RbBaSrO6I [R3, rhombohedral], using the CsBaSrO6I cell parameters by CAM-B3LYP => calculated lowest direct bandgap 6.989 eV
BaPdInSn2 [I4mm, tetragonal] by r2SCAN+SOC => formation energy per atom -0.67 eV/atom
SnPbGe2 [P-4m2, tetragonal] by DFT (PBEsol) => density 6.509 g/cm3, average nearest-neighbor distance 2.679 Å, length of lattice vector a 4.396 Å, c lattice constant 6.220 Å, mean bond length between the Pb site and its 4 nearest neighbours 2.720 Å
Be2PN3 [Cmc21, orthorhombic], at a pressure of 5 GPa by HISS => calculated bandgap energy 7.10 eV
LuCuSn [P63mc, hexagonal] by r2SCAN+SOC => DOS near EF (about ±0.2 eV) 0.129 states/eV per atom
Sr2AgAl [Amm2, orthorhombic] by r2SCAN meta-GGA => density 3.905 g/cm3, average nearest-neighbor distance 2.974 Å, length of lattice vector a 4.685 Å, length of lattice vector b 4.950 Å, c lattice constant 11.37 Å, mean bond length between the Al site and its 2 nearest neighbours 2.616 Å
CaSb2HfO6 [R3, rhombohedral] by r2SCAN meta-GGA (remark: doubtful) => average volume per atom 16.7 Å³ per atom
BaPbBO3Br [P3, trigonal], -1.2% biaxial strain parallel to (0001) by r2SCAN meta-GGA => E_strain 1.692 meV atom⁻¹, average in-plane stress (tensile positive) -0.976 GPa
ordered EuGa0.5Al0.5 [R3m, rhombohedral] by rVV10 => density 5.854 g/cm3, average nearest-neighbor distance 2.885 Å, length of lattice vector a 4.518 Å, c lattice constant 19.28 Å, mean bond length between the Eu site and its 6 nearest neighbours 3.263 Å
NaPbTlBr6 [P312, trigonal] by HSE06 hybrid DFT (remark: without LO-TO splitting) => highest optical phonon frequency at Γ 145 cm^-1
SnPbGe2CSi3 [Pm, monoclinic] by HSE06 hybrid DFT => average volume per atom 21.8 Å³ per atom
HgMnSe2 [R3m, rhombohedral] by DFT (PBEsol) (remark: not the ground state) => lowest q = 0 optical phonon frequency ν_opt (minus sign if imaginary) 19.40 cm^-1
NiCu2 [P-3m1, trigonal] by HSE06 hybrid DFT => DOS near EF (about ±0.2 eV) 0.405 states/eV per atom, ⟨vF⟩ 6.950 10⁵ m/s
beta-Sn [I41/amd, tetragonal], +2% biaxial strain parallel to (110) by r2SCAN meta-GGA => DOS near EF (about ±0.2 eV) 0.462 states/eV per atom, ⟨vF⟩ 12.75 10⁵ m/s, Drude plasma energy ħω_p averaged over directions 8.782 eV, (ρλ)_avg over directions 8.985 10⁻¹⁶ Ω m², E_strain 7.078 meV atom⁻¹, average in-plane stress (tensile positive) 2.032 GPa
In3P2 [P-3m1, trigonal] by DFT (PBEsol) => average volume per atom 23.3 Å³ per atom
ZnCN2 [R-3m] by PET-OMat-S (machine-learned potential) => elastic modulus C44 13.29 GPa, VRH Poisson's ratio 0.357